Computed values

formula, symmetry, theory, remark, result
SrOs4As12 skutterudite, -, DFT-r2SCAN, -, enthalpy of formation -0.36 eV atom⁻¹
tetragonal K4CO4, No. 82, DFT-r2SCAN, -, enthalpy of formation -1.48 eV atom⁻¹
tetragonal RbIn3, No. 129, "r²SCAN+rVV10, from the Fermi surface", -, mean intraband plasma frequency 3.76 eV
tetragonal KAgC2, No. 123, DFT-r2SCAN, -, net spin moment 0.00 Bohr magnetons per atom
rhombohedral strontium nitride chloride, No. 166, DFT-r2SCAN, -, εs 13.7
hexagonal LiN2, No. 194, isotropic Eliashberg theory in r²SCAN, -, superconducting transition temperature from isotropic Eliashberg theory 0.1 K
orthorhombic CsYCdSe3, No. 63, r²SCAN+rVV10, without LO-TO splitting, maximum zone-center phonon frequency (no LO-TO splitting) 219 cm⁻¹
cubic Ba7PbCl16, No. 225, DFT-PBEsol, -, crystallographic density Dx 3.88 g/cc